F2O6PtS2 (P-3); r2SCAN+rVV10 shifted to the HSE06 gap; index of refraction at 589 nm for light polarized perpendicular to the c-axis: 1.71; real part of the refractive index for E ∥ c at 589 nm: 1.63